First-principles data

We ran r2SCAN+rVV10 on rubidium scandium titanium sulfide (RbSc13Ti6S32) (space group P2/m) and found that its formation enthalpy is -1.92 eV per atom.
When barium silver carbide (Ba5Ag6C32) (space group P2/m) is calculated with DFT (r2SCAN), the formation enthalpy is -0.10 eV per atom.
When intermetallic TcIrAl3 (space group Cmcm) is calculated with DFT (r2SCAN), the formation enthalpy is -0.75 eV per atom.
When MoO3 (orthorhombic, Pnma) is measured, the formation enthalpy is -745.17 kJ/mol (298.15 K, combustion calorimetry). We ran r2SCAN+U on molybdenum oxide (MoO3) (space group P2/c) and found that its formation enthalpy is -1.90 eV per atom.